## beta-CrAsO4
r2SCAN+U results
F_vib including zero-point energy at 50 K: 81 meV/atom
F_vib including zero-point energy at 100 K: 81 meV/atom
F_vib including zero-point energy at 200 K: 74 meV/atom
F_vib including zero-point energy at 298 K: 62 meV/atom
F_vib including zero-point energy at 600 K: -10 meV/atom
F_vib including zero-point energy at 1000 K: -159 meV/atom